According to rev-vdW-DF2, adsorbed SiCl₂I₂ on the Ru/Si-terminated (110) surface of CsCl-type RuSi (remark: some starts fell apart, so it may be short-lived) has a zero-point energy change on adsorption of 0.01 eV, a net Bader charge on the adsorbate of 0.07 e, a work function change on adsorption (one adsorbate per 0.97 nm²) of -0.69 eV and a highest harmonic wavenumber of the adsorbate of 558 cm-1.